Q: What does r²SCAN+rVV10 with HSE06 band edges give for I-42d MgGeP2(001) on Fm-3m PbS(100) (remark: this method missed its lab check)?
A: The valence offset (film less substrate) is -0.01 eV and the conduction offset (film less substrate) is 1.77 eV.

Task: estimate the r2SCAN meta-GGA result for In8AuMg2 in P4/mmm, tetragonal.
Answer: field gradient Vzz (Au) 1.48 ×10²¹ V/m², field gradient's asymmetry (Au) 0.00, quadrupole coupling size (Au) 19.6 MHz and highest NQR line (Au) 9.80 MHz

Task: estimate the r2SCAN meta-GGA result for the 193Ir Mössbauer spectrum of Pd3IrB2 in Pm, monoclinic.
Answer: quadrupole splitting (Ir) -1.94 mm/s, field gradient Vzz (Ir) -12.4 ×10²¹ V/m² and field gradient's asymmetry (Ir) 0.30

Q: What does r2SCAN meta-GGA give for VRu3Ir in P21/m?
A: The field gradient Vzz (Ir) is 4.29 ×10²¹ V/m² and the field gradient's asymmetry (Ir) is 0.58.

Task: estimate the r²SCAN+rVV10 result for the 189Os Mössbauer spectrum of NaOsCl5 in C2/c.
Answer: quadrupole coupling (Os) -13.47 mm/s, field gradient Vzz (Os) -18.9 ×10²¹ V/m² and field gradient's asymmetry (Os) 0.60

Task: estimate the HSE06 hybrid DFT result for a random solid solution of Zn0.5Mn0.5S in F-43m, cubic.
Answer: calculated band gap 3.38 eV

Q: What does r²SCAN with HSE06 band edges give for a tungsten substitutional on tantalum in TaGaSrO5 in C2/c, monoclinic (under the most favorable growth conditions for the defect)?
A: The formation energy with Fermi level at valence band top (charge +1) is -2.93 eV, the formation energy with Fermi level at valence band top (charge 0) is 1.04 eV, the formation energy with Fermi level at valence band top (charge -1) is 5.55 eV and the formation energy with Fermi level at valence band top (charge -2) is 10.70 eV.

Task: estimate the r²SCAN + spin-orbit coupling result for CoNiSe2 in P-4m2, tetragonal.
Answer: orbital moments (spins along c, Ni) 0.006 μB and orbital moments (spins along b, Ni) 0.003 μB

Task: estimate the r²SCAN + spin-orbit coupling result for free holes in Ba2Se3S in P1, triclinic (remark: The undoped crystal's own electrons and holes change the coefficient by 10 μV/K or more up to 10¹⁹ per cm³ at 900 K, and the second set's often at heavier doping and lower temperature too. Those values, of which some even have their sign reversed, hang on the gap, and on giving electrons and holes the same relaxation time. r2SCAN usually makes a gap too narrow. HSE06 gives these bands a gap of 1.67 eV).
Answer: Seebeck coefficient at 900 K (doping 1e+18 per cm³) -27 μV/K

Task: estimate the HSE06 hybrid DFT result for interstitial In in Zn3In2Se6 in R3.
Answer: transition level above valence band (+3/+1) 1.54 eV and transition level below conduction band (+3/+1) 0.34 eV

Task: estimate the r2SCAN meta-GGA result for InZnF6 in R-3, rhombohedral.
Answer: vibrational free energy (298 K) 7 meV/atom

Task: estimate the HSE06 + spin-orbit coupling result for free holes in hexagonal GST-147 in P-3m1, trigonal.
Answer: Seebeck coefficient at 300 K (doping 1e+21 per cm³) 10 μV/K

Q: What does r²SCAN+U give for cryolite-type sodium hexafluoronickelate(III)?
A: The calculated least direct gap is 1.26 eV.

Task: estimate the r²SCAN+U result for NiNaRb2F6 in I4/mmm, tetragonal.
Answer: hole mass (in the ab plane) 13 m_e and hole mass (along c) 5.2 m_e

Task: estimate the r2SCAN meta-GGA result for AuRhTi in Cmcm, orthorhombic.
Answer: field gradient's asymmetry (Ti) 0.38

Task: estimate the r2SCAN meta-GGA result for Ir2RhCo in Cm, monoclinic.
Answer: field gradient's asymmetry (Co) 0.02 and field gradient's asymmetry (Rh) 0.79